Simulation summary

Task: estimate the BLYP result for orthorhombic Sc<sub>3</sub>Mn<sub>2</sub>IrSnGe<sub>2</sub> in Amm2.
Answer: density of states within about 0.4 eV of the Fermi level 0.774 states/eV per atom, spin polarisation near the Fermi level -27.95 % and largest spin moment on one atom 2.999 μB

Q: What does HSE06 hybrid DFT give for the (0001) surface of NiGeO3 in R-3 (13.6 Å film)?
A: The magnetic moment is 0.40 μB/atom.